First-principles data

diamond cubic Si in Fd-3m, interstitial C next to interstitial N, charge 0, spin 1/2, about Cs symmetry, nucleus: Si with 1 N at 1.74 Å, 1 C at 1.84 Å and 3 Si at 2.32 to 2.50 Å, 1.84 Å from the atom with the most spin, mean of 2 alike by r²SCAN on HSE06 geometries => net spin within the atom's Voronoi cell 0.009 electrons
3C-SiC, carbon–silicon divacancy (v_C–v_Si), 3C polytype, charge +1, spin 3/2, about C3v symmetry, nucleus: Si with 3 C at 1.86 to 1.87 Å, 3.78 Å from the atom with the most spin, mean of 3 alike by r²SCAN on HSE06 geometries (remark: a state with opposed spins is lower; not HSE06's ground state) => net spin within the atom's Voronoi cell 0.012 electrons